Calculated properties

Calculations on MgTiB4 (P6/mmm, No. 191) with DFT-r2SCAN yield a volume of 9 Å³ per atom.

With r2SCAN+rVV10, we obtain for ordered Cd0.25Zn0.75Se (C2, No. 5) a volume of 24 Å³ per atom.

With r2SCAN+rVV10, we obtain for Sc10O6Se9 (P-1, No. 2) a volume of 18 Å³ per atom.

With r2SCAN+rVV10, we obtain for CuScTe2 (P-3m1, No. 164) (non-spin-polarized) a volume of 23 Å³ per atom.

With DFT-r2SCAN, we obtain for MgHfO2 (R3m, No. 160) a volume of 11 Å³ per atom.

Calculations on PmMgGe (I4/mmm) with DFT-r2SCAN yield a volume of 24 Å³ per atom.

With r2SCAN+rVV10, we obtain for RbBaHgAs (F-43m, No. 216) a volume of 33 Å³ per atom.

Calculations on BiCuTe (Pnma, No. 62) with r2SCAN+rVV10 yield a volume of 30 Å³ per atom.